DFT results

Compound  Space group  Theory  Remark  Result
Ca2Zn3  Immm  MACE-MPA-0 (machine-learned potential)  -  Hill shear modulus 18.30 GPa; aggregate Young's modulus Y (VRH) 47.41 GPa; Poisson's ratio (Hill) 0.295; longitudinal sound velocity v_l (polycrystalline) 3.981 km/s; polycrystalline shear wave velocity 2.146 km/s; elastic Debye temperature θ_D 250.5 K
Sc5SbAs4  Immm  PET-OMAD-S (machine-learned potential)  -  Hill shear modulus 47.19 GPa; aggregate Young's modulus Y (VRH) 118.5 GPa; Poisson's ratio (Hill) 0.256; longitudinal sound velocity v_l (polycrystalline) 5.271 km/s; polycrystalline shear wave velocity 3.020 km/s; elastic Debye temperature θ_D 363.6 K
Fe3Al2Si  P-3m1  PET-OMat-S (machine-learned potential)  -  Hill shear modulus 103.3 GPa; aggregate Young's modulus Y (VRH) 261.6 GPa; C11 349.1 GPa; C12 119.8 GPa; C13 92.62 GPa; C33 367.6 GPa
In3Ga2As5  Imm2  PET-MAD-S 1.6 (machine-learned potential)  -  Hill shear modulus 30.81 GPa; aggregate Young's modulus Y (VRH) 78.40 GPa; Poisson's ratio (Hill) 0.272; empirical-model Hv 4.652 GPa; longitudinal sound velocity v_l (polycrystalline) 4.246 km/s; polycrystalline shear wave velocity 2.375 km/s
ordered Al0.5In0.5Te0.5S2.5  P1  PET-MAD-S 1.6 (machine-learned potential)  doubtful: this method may have relaxed the cell to another structure than the given one  Hill shear modulus 9.80 GPa; aggregate Young's modulus Y (VRH) 23.79 GPa
Y5Ga  P4/mmm  SevenNet-0 (machine-learned potential)  -  Hill shear modulus 6.38 GPa; aggregate Young's modulus Y (VRH) 18.28 GPa; C11 55.28 GPa; C12 46.96 GPa; C13 38.52 GPa; C33 47.22 GPa
Al3GaGeO8  Cm  SevenNet-l3i5 (machine-learned potential)  -  Hill shear modulus 84.62 GPa; aggregate Young's modulus Y (VRH) 216.5 GPa; highest Γ-point phonon frequency of the simulation cell 847.6 1/cm; E_mix (ref. Ga4GeO8 and Al4GeO8, both C2/m) 9.803 meV/atom; Poisson's ratio (Hill) 0.279; longitudinal sound velocity v_l (polycrystalline) 8.061 km/s
ordered Cd0.25Mg0.75Se0.5S0.25Te0.25  Cm  PET-OMAD-S (machine-learned potential)  -  Hill shear modulus 13.34 GPa; aggregate Young's modulus Y (VRH) 36.48 GPa; Poisson's ratio (Hill) 0.367; longitudinal sound velocity v_l (polycrystalline) 4.074 km/s; polycrystalline shear wave velocity 1.867 km/s; elastic Debye temperature θ_D 208.1 K
GaBAl4N6  Cm  PET-OMAD-S (machine-learned potential)  -  Hill shear modulus 128.9 GPa; aggregate Young's modulus Y (VRH) 321.8 GPa; highest Γ-point phonon frequency of the simulation cell 793.2 1/cm; E_mix (ref. GaAl2N3 and BAl2N3, both Imm2) 21.70 meV/atom; Poisson's ratio (Hill) 0.248; empirical-model Hv 19.47 GPa
La3Ga  I4/mmm  PET-OMAD-S (machine-learned potential)  -  Hill shear modulus 16.60 GPa; aggregate Young's modulus Y (VRH) 43.99 GPa; C11 63.75 GPa; C12 39.57 GPa; C13 27.21 GPa; C33 63.68 GPa
Cd2Zn3Te5  R3m  PET-OMAD-S (machine-learned potential)  -  Hill shear modulus 18.35 GPa; aggregate Young's modulus Y (VRH) 48.31 GPa; C11 68.52 GPa; C12 33.14 GPa; C13 27.07 GPa; C33 84.13 GPa
Ta2CuAl  I4/mmm  SevenNet-l3i5 (machine-learned potential)  -  Hill shear modulus 46.36 GPa; aggregate Young's modulus Y (VRH) 127.1 GPa; C11 193.7 GPa; C12 149.4 GPa; C13 141.3 GPa; C33 223.9 GPa
ordered Cs0.5RbK0.5AuBi  Pm  MACE-MPA-0+D3(BJ) (machine-learned potential)  -  Hill shear modulus 6.60 GPa; aggregate Young's modulus Y (VRH) 17.78 GPa; highest Γ-point phonon frequency of the simulation cell 156.2 1/cm; E_mix (ref. CsK3Au2Bi2 and CsRb3Au2Bi2, both Pm) -1.345 meV/atom; Poisson's ratio (Hill) 0.346; longitudinal sound velocity v_l (polycrystalline) 2.107 km/s
SnGeSi4  P3m1  GFN1-xTB (tight binding)  -  Hill shear modulus 33.06 GPa; aggregate Young's modulus Y (VRH) 86.27 GPa; C11 117.9 GPa; C12 51.06 GPa; C13 45.52 GPa; C33 144.9 GPa
Gd5ScTeO12  P1  DFT-PBEsol  -  Hill shear modulus 65.38 GPa; aggregate Young's modulus Y (VRH) 170.5 GPa; highest Γ-point phonon frequency of the simulation cell 677.0 1/cm; max. atomic spin moment m_s 6.840 μ_B; E_mix (ref. Gd6TeO12 and Sc6TeO12, both R-3) 11.49 meV/atom; Poisson's ratio (Hill) 0.304
Y2Ag3  I4/mmm  SevenNet-0 (machine-learned potential)  -  Hill shear modulus 18.96 GPa; aggregate Young's modulus Y (VRH) 52.15 GPa; C11 84.88 GPa; C12 60.34 GPa; C13 61.18 GPa; C33 91.68 GPa
Ca3PN3  P4/mmm  PET-MAD-S 1.6 (machine-learned potential)  -  Hill shear modulus 64.93 GPa; aggregate Young's modulus Y (VRH) 155.9 GPa; C11 151.2 GPa; C12 57.58 GPa; C13 42.93 GPa; C33 194.1 GPa
Sn2SiC3  Imm2  PET-OMAD-S (machine-learned potential)  -  Hill shear modulus 96.69 GPa; aggregate Young's modulus Y (VRH) 240.0 GPa; highest Γ-point phonon frequency of the simulation cell 765.3 1/cm; E_mix (ref. SiC and SnC, both F-43m) 58.77 meV/atom; Poisson's ratio (Hill) 0.241; empirical-model Hv 14.60 GPa
Mg2HgZnSe4  Pmm2  DFT (LDA)  -  Hill shear modulus 17.89 GPa; aggregate Young's modulus Y (VRH) 48.55 GPa; highest Γ-point phonon frequency of the simulation cell 295.7 1/cm; Poisson's ratio (Hill) 0.356; longitudinal sound velocity v_l (polycrystalline) 3.905 km/s; polycrystalline shear wave velocity 1.844 km/s
ordered Ca0.25Sr0.75S  P4/mmm  PET-OMAD-S (machine-learned potential)  -  Hill shear modulus 33.77 GPa; aggregate Young's modulus Y (VRH) 83.65 GPa; C11 95.79 GPa; C12 44.72 GPa; C13 19.34 GPa; C33 121.5 GPa
CaAg2GeSi  I4mm  MACE-MPA-0 (machine-learned potential)  -  Hill shear modulus 26.51 GPa; aggregate Young's modulus Y (VRH) 69.92 GPa; C11 104.4 GPa; C12 28.74 GPa; C13 53.89 GPa; C33 101.0 GPa
ordered Ga0.2Al0.8Sb  I-4  MACE-MPA-0 (machine-learned potential)  -  Hill shear modulus 25.38 GPa; aggregate Young's modulus Y (VRH) 65.63 GPa; C11 81.21 GPa; C12 35.64 GPa; C13 41.59 GPa; C33 74.90 GPa
TaNiGa  F-43m  PET-OMat-S (machine-learned potential)  -  Hill shear modulus 84.59 GPa; aggregate Young's modulus Y (VRH) 216.1 GPa; C11 272.1 GPa; C12 106.2 GPa; C44 85.69 GPa; Poisson's ratio (Hill) 0.277
Al3NPAs  Imm2  PET-MAD-S 1.6 (machine-learned potential)  -  Hill shear modulus 59.95 GPa; aggregate Young's modulus Y (VRH) 150.2 GPa; Poisson's ratio (Hill) 0.253; empirical-model Hv 9.053 GPa; longitudinal sound velocity v_l (polycrystalline) 7.480 km/s; polycrystalline shear wave velocity 4.303 km/s
Mo2RuNi  P4/mmm  PET-OMAD-S (machine-learned potential)  -  Hill shear modulus 118.8 GPa; aggregate Young's modulus Y (VRH) 308.3 GPa; C11 343.6 GPa; C12 233.1 GPa; C13 181.9 GPa; C33 403.1 GPa
BeZnS2  Pmn21  SG4  -  Hill shear modulus 45.94 GPa; aggregate Young's modulus Y (VRH) 117.2 GPa; relative energy vs. the I-42d polymorph 12.64 meV/atom; Poisson's ratio (Hill) 0.275; longitudinal sound velocity v_l (polycrystalline) 6.510 km/s
ordered In0.5Ga0.125Al0.375Sb  I-4m2  DFT-PBEsol  -  Hill shear modulus 24.58 GPa; aggregate Young's modulus Y (VRH) 62.97 GPa; C11 85.40 GPa; C12 22.00 GPa; C13 36.57 GPa; C33 69.59 GPa
Ba2Mg3CdGe4  C222  PET-OMat-S (machine-learned potential)  -  Hill shear modulus 32.65 GPa; aggregate Young's modulus Y (VRH) 77.26 GPa; highest Γ-point phonon frequency of the simulation cell 248.8 1/cm; E_mix (ref. BaMg2Ge2 and BaCd2Ge2, both I4/mmm) -3.880 meV/atom; Poisson's ratio (Hill) 0.183; longitudinal sound velocity v_l (polycrystalline) 4.133 km/s
HfScRh2Cu2Si4  C222  PET-MAD-S 1.6 (machine-learned potential)  -  Hill shear modulus 60.69 GPa; aggregate Young's modulus Y (VRH) 161.7 GPa; highest Γ-point phonon frequency of the simulation cell 516.1 1/cm; E_mix (ref. ScRhCuSi2 and HfRhCuSi2, both I-4m2) 0.721 meV/atom; Poisson's ratio (Hill) 0.332; longitudinal sound velocity v_l (polycrystalline) 5.651 km/s
ordered In0.5Al0.25Ga0.25Se  P1  DFT-PBEsol  -  Hill shear modulus 14.55 GPa; aggregate Young's modulus Y (VRH) 37.05 GPa; highest Γ-point phonon frequency of the simulation cell 365.6 1/cm; E_mix (ref. InAlSe2 and InGaSe2, both Cc) 1.549 meV/atom; Poisson's ratio (Hill) 0.273; longitudinal sound velocity v_l (polycrystalline) 3.004 km/s
Gd3CoSn  Pm-3m  PET-OMat-S (machine-learned potential)  -  Hill shear modulus 20.12 GPa; aggregate Young's modulus Y (VRH) 53.97 GPa; C11 84.45 GPa; C12 42.77 GPa; C44 19.65 GPa; Poisson's ratio (Hill) 0.341
Cu2O3  Fdd2  PET-OMAD-S (machine-learned potential)  -  Hill shear modulus 47.93 GPa; aggregate Young's modulus Y (VRH) 124.7 GPa; Poisson's ratio (Hill) 0.300; longitudinal sound velocity v_l (polycrystalline) 5.303 km/s; polycrystalline shear wave velocity 2.833 km/s; elastic Debye temperature θ_D 441.2 K